Compound; Space group; Method; Near-Fermi-level density of states (DOS, window half-width ≈ 0.4 eV) [states/eV per atom]
Rh4YLa2Sb3; #115; r²SCAN; 0.690
Nb14ScTa15C15; #157; GGA-PBEsol; 0.444